Mg₄CsPAs₂ [P4/mmm, #123] was studied in HSE06 hybrid DFT (remark: without LO-TO splitting), where its highest phonon wavenumber at q = 0 (without LO–TO splitting) equals 324 cm^-1.

Within r2SCAN+SOC, Cu₂LaBaGe₂ [P4mm, #99] is found to have a volume per atom of 23.6 Å3/atom.

Within DFT (PBEsol), CuTiY [P4/nmm, #129] is found to have a bulk elastic modulus of 86 GPa.

Within PET-OMAD-S (machine-learned potential), Ta₄NbTiC₆ [C2/m, #12] is found to have an isotropic aggregate VS of 3.616 km s⁻¹ and a Debye temperature from elastic wave velocities of 542.2 K.

WMo2 [P-1] was studied in r2SCAN meta-GGA (remark: without LO-TO splitting), where its highest phonon wavenumber at q = 0 (without LO–TO splitting) equals 264 cm^-1.

Within BEEF-vdW, Ni₂Pt₇ [P3̄1m, #162] (at 2.5 GPa) is found to have a magnetization M of 0.41 Bohr magnetons per atom.

Ru₄V₃Sc [P4/mmm, #123] was studied in MACE-MPA-0 (machine-learned potential), where its C44 equals 88.75 GPa, its Hill-averaged Poisson ratio equals 0.323, its polycrystalline longitudinal sound velocity equals 6.277 km s⁻¹, its isotropic aggregate VS equals 3.207 km s⁻¹ and its Debye temperature from elastic wave velocities equals 441.5 K.

CuSrAsF [P4/nmm, #129] was studied in SevenNet-0 (machine-learned potential) (remark: without LO-TO splitting), where its highest phonon wavenumber at q = 0 (without LO–TO splitting) equals 278 cm^-1.

NbS (niobium(II) sulfide) [P6̄m2, #187] (+2% biaxial strain in the (10-10) plane, other dimensions held) was studied in WC+SOC, where its DOS within ~0.2 eV of EF equals 0.681 states/eV per atom and its average electron speed at the Fermi level equals 5.331 10⁵ m/s.

ordered Sc₀.₅Al₀.₅N [R3̄m, #166] (+6.75% shear strain between [1-100] and [11-20]) was studied in r2SCAN meta-GGA, where its computed VBM–CBM gap equals 0.98 eV.

SnGeSeTe [R3m] (+1.5% biaxial strain in the (0001) plane) was studied in WC, where its computed smallest valence-to-conduction band gap at the same k-point equals 0.461 eV.

HgBeGeS₄ [I4̄, #82] was studied in DFT-LDA, where its computed smallest valence-to-conduction band gap at the same k-point equals 1.465 eV.

Within GFN1-xTB (tight binding), ZrSi₄C₅ [P3m1, #156] is found to have a computed VBM–CBM gap of 0.89 eV.

Y2ZrN3 [C2/m] was studied in r2SCAN meta-GGA, where its volume per atom equals 13.6 Å3/atom.

ordered Mg₁.₅Zn₀.₅TiO₄ [R3̄m, #166] was studied in SevenNet-l3i5 (machine-learned potential), where its volume per atom equals 10.9 Å3/atom.

Within r2SCAN meta-GGA, InCuZrHf [I4/mmm, #139] (at 15 GPa) is found to have a lattice parameter a of 4.222 angstrom, a c-axis lattice parameter of 15.50 angstrom, a theoretical density of 10.77 g/cm3, an average nearest-neighbor distance of 2.791 angstrom and an average of the 12 shortest interatomic distances from the Cu site of 2.814 angstrom.

HfSnO4 [Cmmm] (-1.5% biaxial strain in the (100) plane) was studied in PBEsol on HSE06 bands+SOC, where its directionally averaged electron mobility at 300 K equals 172.0 cm²/(V s), its electron mobility at 300 K averaged over directions in the strained plane equals 173.7 cm²/(V s) and its electron mobility μ⊥ (perpendicular to the strained plane, T = 300 K) equals 168.8 cm²/(V s).

CsPbBr₃ (cesium lead tribromide) [R3̄c, #167] (+1.5% biaxial strain in the (0001) plane) was studied in DFT (PBEsol), where its E_strain equals 1.614 meV per atom and its mean biaxial stress (tension positive) equals 0.442 GPa.

ordered In₀.₂₅Al₀.₇₅N [Amm2, #38] (-2.4% uniaxial strain along [100]) was studied in r2SCAN meta-GGA, where its lattice parameter a equals 3.116 angstrom, its unit cell dimension b equals 6.406 angstrom, its c-axis lattice parameter equals 9.202 angstrom, its theoretical density equals 4.553 g/cm3, its average nearest-neighbor distance equals 1.909 angstrom and its shortest bond length from Al to its first coordination sphere equals 1.849 angstrom.

Within DFT (PBEsol), InAgSeTe [Cc, #9] is found to have a formation enthalpy of -0.29 eV/atom.

SnAlNaTe₂Se₂ [C2, #5] was studied in r2SCAN meta-GGA, where its formation enthalpy equals -0.71 eV/atom.

Ge₅C [P3m1, #156] was studied in r2SCAN+rVV10, where its DOS within ~0.2 eV of EF equals 0.072 states/eV per atom.

ordered Ga₀.₂₅Al₀.₇₅As₀.₂₅Sb₀.₇₅ [P3m1, #156] (+2.4% uniaxial strain along [0001], other dimensions held) was studied in DFT (PBEsol), where its E_strain equals 5.582 meV per atom and its stress along the uniaxial loading direction (positive for tension) equals 2.684 GPa.

Within HISS, GaCuY₂ [Fm3̄m, #225] is found to have a DOS within ~0.2 eV of EF of 0.452 states/eV per atom, an average electron speed at the Fermi level of 4.240 10⁵ m/s, a Voigt–Reuss–Hill shear modulus of 45.74 GPa, a polycrystalline Young's modulus (Hill) of 113.1 GPa, a C11 of 123.9 GPa and a C12 of 45.57 GPa.